Computed values

The reaction CH3* → CH2* + H* (decomposition of an adsorbed fragment; the group's H moves to a surface Al atom that is two bonds from its site, and its C atom bonds to a surface As atom that is bonded to its site) at two bonded surface atoms (Al-CH3 and As-H) on otherwise clean AlAs(110) surface (1.36 nm² cell) was studied in rev-vdW-DF2//r2SCAN+rVV10 (remark: r2SCAN+rVV10 missed its lab check on barriers), where its activation energy equals 2.85 eV and its backward energy barrier equals 1.63 eV. An ordered monolayer of the thiol C6H6S (R-SH → RS* + ½ H2, R = phenyl) on (111) face of bare nickel (3.21 molecules per nm², 1 per cell) was studied in rev-vdW-DF2 (remark: this kind of calculation missed its lab check; such tilts were far too large; a ring has leant over, and binds through its carbons), where its cant angle of the chains from the surface normal equals 67 deg. one adsorbed Sn atom on an Ag(100) substrate was studied in transition-state theory on PBEsol with r2SCAN+rVV10's prefactor (remark: the same calculation in r2SCAN+rVV10 missed its lab check on barriers), where its hop frequency per pathway in the easiest direction at 25 °C equals 60 s⁻¹, its hop frequency per pathway in the easiest direction at 100 °C equals 8100 s⁻¹, its hop frequency per pathway in the easiest direction at 250 °C equals 2.1e+06 s⁻¹ and its hop frequency per pathway in the easiest direction at 400 °C equals 4.7e+07 s⁻¹. Within r2SCAN+rVV10, the reaction Si-O + H2O → Si-OH + H-O of one molecule with one Si-O bond in amorphous TiSi2O6 (at one 1.61 Å bond picked for a low transition state, with the attacked Si bonded to 4 O, and the leaving O to 1 Si and 2 Ti at angles of 111° and 138° to the bond) (remark: barely checked against measurements; a learned potential made the glass; other bonds change too; probably about 0.2 eV too low, to judge by coupled cluster on molecules; the search is unsure in glasses with a metal; the attacked bond doesn't fully break; counted from a lower form of the glass) is found to have a relative TS energy ΔE_TS (w.r.t. the gas-phase reactant and guest-free glass) of -0.18 eV. Within LAK with a full core hole on r2SCAN geometries, an O atom (neighbours Zn at 1.91 Å (which has 4 O), Zn at 1.97 Å (5 O), Zn at 2.05 Å (5 O), In at 2.06 Å (5 O)) in amorphous indium gallium zinc oxide with an atomic ratio of In:Ga:Zn = 5:1:6 (defect-free, quenched sample 5, 1 eV broadening, energy scale calibrated to ZnO's measured peak) (remark: such values missed their lab check; a learned potential made the glass) is found to have an O K-edge absorption onset at a cross section of 0.25 Mb of 531.87 eV, a centroid energy of the O K-edge absorption spectrum between 528 and 548 eV of 538.66 eV, a X-ray absorption peak energy E_p (O K edge, 1st of 2 peaks) of 535.3 eV and an energy position of oxygen K-edge XANES peak 2 of 2 of 537.3 eV. Within r²SCAN, the (111) surface of cubic BP (F-43m, no. 216) (18.3 Å slab, cut between atomic planes 1.96 Å apart, with B outermost on one side and P on the other, reconstructed in a cell of 3.21 × 5.55 Å, on the side cut with B outermost, for the B atom 0.17 Å below the outermost atom) (remark: may depend on the slab's thickness) is found to have a net Bader charge of 0.51 e and a nearest B–P separation of 1.881 Å. Within RPBE + harmonic transition-state theory on rescaled r2SCAN geometries and vibrations, phosphorus hopping between interstitial positions in orthorhombic TiSi2 (Cmcm, no. 63) (at rest P takes a site of Si and pushes that atom out, in the slowest direction, along [010]) (remark: not checked against measurements; the lowest interstitial has a host atom off its site, which may take a high barrier to reach; in the undisturbed crystal it would dissolve less, bind to vacancies more strongly and perhaps move faster; one saddle of the network is mostly a move of host atoms, with an assumed prefactor; a lower path may have been missed; most of the impurity would be trapped at vacancies, so a measured diffusivity would be lower; reaching this path from the most stable site may cost more) is found to have a base-10 logarithm of the diffusivity D (m²/s) at 100 °C of -24.0, a base-10 logarithm of the diffusivity D (m²/s) at 400 °C of -16.3, a base-10 logarithm of the diffusivity D (m²/s) at 800 °C of -12.8, an Arrhenius activation energy E_a of diffusion at 400 °C of 1.27 eV and a common logarithm of the diffusion frequency factor D₀ in m²/s at 400 °C of -6.9. A substitutional gallium impurity at the silicon site adjacent to a substitutional zirconium impurity at the silicon site (Ga_Si–Zr_Si) in low quartz (SiO2) (net spin 2 μB at charge +1 and 1 μB at charge 0, in a metastable form at charge +1) was studied in r²SCAN (remark: the same atoms are lower as another defect; one charge would lose its carrier to a band; depends on the cell's size; from an extrapolated curve; such values missed their lab check), where its E(q = +1, R_eq of q = 0) − E(q = +1, R_eq of q = +1) equals 0.37 eV and its mean number of phonons emitted (Huang–Rhys factor) on relaxing in charge state +1 from the charge 0 geometry equals 4.7. The reaction Ga* + 3 F* + 2 C2H6(g) → Ga vacancy + GaF(C2H5)2(g) + 2 HF(g) at a top Ga atom (originally bonded to 5 F) on amorphous form of GaF3 (1.39 nm² cell) was studied in HSE06-D3(BJ)//r2SCAN+rVV10 (remark: r2SCAN+rVV10 missed its lab check on which materials etch; one site of one small amorphous model), where its ΔE_rxn per atom removed (overall reaction) equals 4.33 eV. a single H atom inserted into amorphous Ta50Si20N30 (mean over cells, most stable site half filled in equilibrium with ideal H2 gas) was studied in PBEsol on rescaled r2SCAN geometries (remark: not checked against measurements; a learned potential made the glass), where its log₁₀[p_gas(25 °C)/bar] equals -2.8, its log₁₀[p_gas(100 °C)/bar] equals -0.8 and its log₁₀[p_gas(400 °C)/bar] equals 2.7. An ordered monolayer of the carboxylic acid C5H10O2 (R-COOH → RCOO* + ½ H2, R = butyl) on bare WC(0001), ending in W (4.55 molecules per nm², 1 per cell) was studied in rev-vdW-DF2 (remark: this kind of calculation missed its lab check; a carboxylate has bent over, and binds through its carbon too), where its molecular layer thickness, taken as the vertical distance from the uncoated surface's top atom to the layer's top atom, H not counted equals 6.3 Å. Within r²SCAN, an added Ar atom in cubic CoSi2 (Fm-3m, no. 225) (having taken the site of one Co, which it pushed off) (remark: probably only metastable against splitting into two defects) is found to have a distance of the Ar defect from the nearest ideal Co lattice position of 0.34 Å. Within RPBE-D3//r2SCAN+rVV10, Mo(CO)6 on the bare GaN(10-10) surface (coverage 1.01 per nm², intact) (remark: not checked against measurements) is found to have an adsorption energy, defined as E(adsorbate/surface) − E(surface) − E(free adsorbate) of -1.44 eV. A Ga atom (bonded to 4 O; 3.56 Å from the defect) at an O vacancy holding two H (charge +2; as one H on metal and a hydroxyl; the missing O was bonded to 3 Ga; nearest metals Ga at 1.8 Å, Ga at 1.9 Å, Ga at 2.3 Å, Ga at 3.0 Å and Ga at 3.7 Å) in amorphous-phase Ga2O3 was studied in HSE06 on r2SCAN geometries (remark: such values missed their lab check; a learned potential made the glass), where its ⁷¹Ga quadrupolar coupling constant C_Q equals 37.6 MHz. The band of the twist of CH2 bonded to O and Ru (mixed with the rock of CH2 bonded to O and Ru; one mode per cell) at the reacting site after the step OMe* → H2C=O* + H* (earlier: OMe is adsorbed alone) on clean (0001) surface of ruthenium (1.0 nm² cell) was studied in rev-vdW-DF2 (remark: not checked against measurements; the product may have lower forms), where its out-of-plane IR intensity per cell equals 0.0 km/mol. Within r2SCAN molecular dynamics, one impact of a neutral 50 eV Ar atom on Cl-Ge(100)(2×1) with one Ge-Cl bond on each dimer atom (incident along the normal, aimed at a point 0.1 Å from the middle of the widest gap between the top atoms, on a line that passes 0.09 Å from Ge 2.6 Å below the top and 1.91 Å from Ge 4.0 Å below the top, slab at 0 K, depths below the host's highest atom, negative above it) (remark: one trajectory, not a mean) is found to have an increase in potential energy at t = 26.1 fs of 1.00 eV, an increase in potential energy at t = 30.3 fs of 3.49 eV, an increase in potential energy at t = 41.2 fs of 34.37 eV, an increase in potential energy at t = 88.9 fs of 26.14 eV, an increase in potential energy at t = 131 fs of 15.53 eV and an increase in potential energy at t = 174.7 fs of 15.26 eV. A C atom (in C2H5Zn; bonded to 2 H, C and Zn) of the adsorbed product of the step O-H* + ZnEt2 → O-ZnEt* + C2H6 on hydroxylated m-HfO2(-111) surface with terminal OH, bridging OH and H2O coverages of 2.3, 2.3 and 2.3 nm⁻² (coverage 0.76 per nm²) was studied in r2SCAN ΔSCF on r2SCAN+rVV10 geometries (remark: its lab check passed, but had no case like this; the product may have lower forms), where its BE(C 1s) relative to E_vac of the surface prior to adsorption (single-line experimental calibration) equals 288.53 eV. Within r2SCAN+rVV10, a single Ag adatom at a close-packed step of Rh(100) (remark: this method missed its lab check on metal adatoms; the program warned about an electronic state; the slab's magnetism may be an artefact) is found to have an energy change on adsorbing a free atom at the step's foot (negative if bound) of -3.523 eV. Within DD-PBE0, interstitial H in amorphous In-Ga-Mg oxide (In:Ga:Mg = 1:1:1) (mean over sites) (remark: a learned potential made the glass; not checked against measurements; some of its traps are shallow in r2SCAN, and may ionise in a larger cell) is found to have an energy of a hydroxyl with two nearby trapped electrons relative to the hydride in charge state -1 of -0.45 eV. Within transition-state theory on r2SCAN+rVV10, a single Pt adatom at a close-packed step of Al(100) (remark: this method missed its lab check on barriers) is found to have a step-down hop rate per path at 25 °C of 1.8e-21 s⁻¹, a step-down hop rate per path at 100 °C of 8.6e-15 s⁻¹, a step-down hop rate per path at 250 °C of 3.6e-07 s⁻¹ and a step-down hop rate per path at 400 °C of 0.0060 s⁻¹. Within r2SCAN+rVV10//rev-vdW-DF2, NiCl adsorbed on the Cl-precovered (7.5 nm⁻²), Al/Ni-terminated NiAl(110) surface (0.94 nm² cell) (remark: the same calculation in rev-vdW-DF2 missed its lab check on clean surfaces) is found to have a formation energy relative to Ni(s), HCl(g) and H2(g) of -0.05 eV and a change in adsorption energy relative to the clean surface (positive = weaker binding) of 0.34 eV. Within r2SCAN+rVV10, the reaction Se-Se + HCl → Se-Cl + H-Se of one molecule with one Se-Se bond in vitreous As2Se3 (at one 2.35 Å bond picked as typical, with the attacked Se bonded to 1 Se and 1 As, and the leaving Se to 1 Se and 1 As at an angle of 103° to the bond) (remark: not checked against measurements; a learned potential made the glass) is found to have a ΔE(free molecule + empty glass → pre-reaction complex) of -0.18 eV. H2O* → OH* + H* on acac-precovered Mo(110) (2.3 acac/nm²) (1.75 nm² cell, acac: acetylacetonate) was studied in harmonic transition-state theory on r2SCAN+rVV10//rev-vdW-DF2 (remark: the same calculation in rev-vdW-DF2 missed its lab check on clean surfaces' barriers; the layer has a lower arrangement that the search missed; the barrier may be too high, as the path starts above the reactants' lowest state; any barrier to entering the layer is left out), where its log10 of the reactive sticking coefficient at 300 °C, neglecting site blocking by the layer equals 0.0. Within r2SCAN+rVV10, the band of the bend of GeH bonded to three Si (2 modes per cell) at the reacting site after the step SnH4(g) → SnH3* + H* (at neighbouring atoms of two dimers in one row (bare Ge and bare Ge)) on clean (2 × 1) Si(001) surface (2.4 nm² cell) (remark: not checked against measurements; the product may have lower forms) is found to have an out-of-plane IR intensity per cell of 0.4 km/mol. The etch step (*N)2(*NH)SiH + HF(g) + NH3(g) → (*N)(*NH)SiHF + *NH + NH3(g) (HF breaking the Si-N back bond (to *N), with NH3 as the proton's relay) on β-Si3N4 (0001) slab, Si-H coverage 6.0 nm⁻² and NH coverage 6.0 nm⁻² (1.50 nm² cell) was studied in RPBE//r2SCAN+rVV10 (remark: not checked against measurements), where its pre-reaction coadsorption energy of the two molecules (negative values indicate binding) equals -0.57 eV, its reaction energy from separated reactants to separated products equals 0.58 eV, its ΔE on going from isolated reactants to isolated products at the preferred site among those tested equals -0.15 eV and its ΔE_rxn from isolated reactants to adsorbed products (before desorption) equals 0.51 eV. Within ωB97X-D3(BJ), gas-phase GeH4 activation by Rh(acac) leading to the oxidative addition product RhH(GeH3)(acac) (acac: acetylacetonate) (remark: a ground state's spin is unsure) is found to have a Hirshfeld stockholder charge of the first reactant's rhodium atom of 0.36 e. MgZnO2 (Pmc21) with Nb on 12.5% of the Zn sites (2.6×10²¹ cm⁻³) (ordered alloy, periodic array of neutral dopants, at the undoped r2SCAN lattice, site symmetry m, no spin-orbit coupling) was studied in HSE06 on r2SCAN geometries (remark: not checked against measurements; the host is distorted throughout the cell; another form is close in energy, and other methods may prefer it), where its total spin moment per impurity equals 1 Bohr magnetons, its Nb local moment equals 0.79 Bohr magnetons and its contribution of Nb's neighbours to the magnetic moment equals 0.02 Bohr magnetons. Y in place of Hf at the 180° domain wall on (010) in polar orthorhombic (Pca21) Hf0.5Zr0.5O2 (with the tetragonal pattern kept and the polar layers in register, cations ordered in planes that alternate along c, at -1% biaxial strain across the polar axis, charge -1, defect at (0, 0, 0) of the non-polar parent's cell, one defect per 53 Å² of wall) was studied in PBEsol on r2SCAN+rVV10 geometries (remark: not checked against measurements; the wall slides freely from some places; the wall is held partway through a step, so it depends on the defects' spacing; uncorrected for its images' field, which can attract the wall), where its defect binding energy at the domain wall, where positive values favour binding equals 0.256 eV. the aqueous cleavage of the Si-Br bond of Si(SiH3)3-Br (a cluster model of silicon after a halogen's etch) by water (no further explicit waters, etchant at 1 mol/L, direct path with no adduct) was studied in ωB97M-V/C-PCM//B3LYP-D4 (remark: this method missed its lab check; the change with temperature is unreliable; rough, as its top isn't a saddle), where its base-10 logarithm of the per-bond Eyring rate (s⁻¹) in neat water at 80 °C equals -1.7 and its base-10 logarithm of the per-bond Eyring rate (s⁻¹) in neat water at 160 °C equals 0.3. A substitutional carbon impurity at the indium site (C_In) in wurtzite InN (P6_3mc, no. 186) (charge +1, C relaxed off the site) was studied in HSE06 (remark: from a small supercell, whose images affect the defect strongly; rough, as an atom is too loosely held to be harmonic), where its on-site force constant of C along the softest direction equals 21.0 eV/Å², its on-site IFC of C (intermediate axis) equals 33.6 eV/Å² and its largest eigenvalue of the on-site force-constant matrix of C equals 37.8 eV/Å². Within r2SCAN+rVV10, monoclinic (P21/c) Hf0.75Zr0.25O2 with Sc on 12.5% of the cation sites and compensating vacancies on 3.12% of the O sites (stress-free, one quasi-random Hf21Zr7Sc4O62 cell) is found to have a mean Z* of Sc of 3.87 e, a mean Z* of Hf of 5.09 e, a mean Z* of Zr of 5.17 e and a mean Z* of O of -2.56 e. the short-circuited TaN(111)/Pca2_1-Hf0.5Zr0.5O2(001)/TaN(111) heterostructure with each electrode terminated by its Ta plane (8 cation planes thick, ordered alloy, rock-salt TaN strained to fit the film, abrupt single-domain model, polarization counted from cubic fluorite, with 1/2 O removed for each outermost cation at its top interface, polarized toward the top interface) was studied in LDA on r2SCAN+rVV10 geometries (remark: the same calculation in HSE06 missed its lab check; an electrode reconstructed), where its conduction-band offset from the electrode Fermi level (P away from the interface) equals 0.75 eV, its electron Schottky barrier height with polarization pointing toward the interface equals 0.44 eV, its hole injection barrier at the electrode from which the polarization points away equals 3.23 eV and its p-type SBH (polarization into the interface) equals 3.54 eV.